Simulation summary

HISS predicts that Co2 Ga1 Ir2 Mn2 Si1 in P-4m2 has a volume of 13 Å³/atom. DFT-PBEsol predicts that Co2 Ge1 Si1 Sr1 in I4mm (fixed SrRh2SiGe cell) has a mean distance to the nearest neighbour of 2.501 Å and a mean distance from the Co site to its 4 nearest neighbours of 2.319 Å.